Computed values

## cubic ZrNi₄Sn intermetallic (F-43m)
HSE12+SOC results
calculated energy band gap: 0.00 eV

## trigonal PtPdTe₄ (platinum palladium telluride) (P-3m1)
OFR2 results
remark: doubtful: the average over energy may be far from the value at the Fermi level itself, and can even change the other way
density of states within about 0.2 eV of the Fermi energy: 0.452 states/eV per atom

## monoclinic NaInAs₂O₇ (C2)
SevenNet-l3i5 (machine-learned potential) results
ΔEf: -1.45 eV atom⁻¹

## orthorhombic TaVGa intermetallic (Imma)
r²SCAN results
ΔEf: -0.28 eV atom⁻¹

## cubic TiPd₃Si₈ (titanium palladium silicide) (Pm-3m)
r²SCAN results
minimum optical phonon frequency ω_min at the Γ point (imaginary modes negative): -121.1 cm-1

## Y2AlSi2 (Immm)
DFT-LDA results
density of states within about 0.2 eV of the Fermi energy: 0.474 states/eV per atom

## tetragonal Si₃GeSn₂ (I-4m2), (001) biaxial strain, ε = +3%
PBEsol+SOC results
average volume per atom: 26.0 A^3/atom

## orthorhombic AgIn₂NiBi₂ intermetallic (F222)
MACE-MPA-0 (machine-learned potential) results
average volume per atom: 23.3 A^3/atom

## SrLa2Se3 (P-3m1)
r²SCAN results
calculated energy band gap: 0.00 eV

## monoclinic rubidium silanide (RbSiH₃) (P2₁/m)
r²SCAN results
lattice parameter a: 4.937 angstrom
lattice parameter b: 5.509 angstrom
lattice parameter c: 7.098 angstrom
calculated density: 2.122 g/cm^3
mean distance to the closest neighbouring atom: 1.817 angstrom
lattice angle β of the conventional cell: 109.1 °

## tetragonal CaSnTe₂ (calcium tin telluride) (P4/mmm)
HISS results
calculated energy band gap: 0.59 eV

## Cd3Zn2SSe4 (R3m)
LDA+U results
me*: 0.08 m0